MgFeF6 (space group #148), (0001) in-plane biaxial strain of +1.6% by HSE06 -> net magnetic moment μ 0.50 Bohr magnetons per atom
CoPdNi4 (space group #65), (001) in-plane biaxial strain of +2.25% by HISS (remark: doubtful: the cell isn't fully relaxed) -> net magnetic moment μ 1.02 Bohr magnetons per atom
PtPdCo3Ni (space group #160) by PBEsol -> net magnetic moment μ 1.11 Bohr magnetons per atom
CrNi5 (space group Cmmm) by N12 -> net magnetic moment μ 0.27 Bohr magnetons per atom
LaFeCo2 (space group #166) by PBEsol -> net magnetic moment μ 0.75 Bohr magnetons per atom
Heusler TaNi2Al, at the lattice parameters of HfNi2Al by LAK -> net magnetic moment μ 0.00 Bohr magnetons per atom
TiAg (space group #51), (010) in-plane biaxial strain of -2.4% by HSE03 -> net magnetic moment μ 0.75 Bohr magnetons per atom
Lu2FeZnO6 (space group #148) by r2SCAN -> net magnetic moment μ 0.40 Bohr magnetons per atom
ilmenite-type sodium manganese trichloride, (11-20) in-plane biaxial strain of -1.5% by LDA -> net magnetic moment μ 1.00 Bohr magnetons per atom
VFe3 (space group #221), under uniaxial strain of +0.5% in the [111] direction by r2SCAN-L (remark: doubtful) -> net magnetic moment μ 1.19 Bohr magnetons per atom
Ru2FePd5 (space group #139) by HSEsol (remark: not the ground state) -> net magnetic moment μ 1.23 Bohr magnetons per atom
MnPbO3 (space group #148) by SCAN -> net magnetic moment μ 0.00 Bohr magnetons per atom